First-principles data

Q: What does r²SCAN give for interstitial B at the coincidence interface of tetragonal MoSi2(110) with Ta-terminated WC-type TaN(0001) (one solute atom per 0.71 nm², matched at 4:9 surface cells, rotated by 0.1°, TaN strained by 2.8% and 2.5%) (remark: not checked against measurements; an idealized interface, with no sites tried inside the TaN; the host has moments that may be an artifact; the conductor would break within itself first)?
A: The free-surface segregation energy from an interstitial site in bulk MoSi2 (negative if bound), solute on the TaN fracture surface is -2.87 eV.